Calculated properties

Crystal & Space group & Case & Functional & Result \\
\hline
FeRh2Zn & I4/mmm & (114) surface & r2SCAN & work function 4.7 eV \\
Sc2CSe & P63/mmc & - & r2SCAN & volume 16 Å³ per atom \\
LaPtGa2 & Cmcm & (021) surface & r2SCAN & surface energy 1.1 J/m² \\
triclinic SrSn₃Nb₈O₂₄ & P1, no. 1 & - & r2SCAN & shear modulus 56 GPa; Young's modulus 143 GPa \\